Simulation summary

Calculations on TlPbCl3 [R3c] with HSEsol yield a computed band gap of 3.81 eV.
With PBE, we obtain for MgIn2Se4 [R-3m] a computed band gap of 0.45 eV.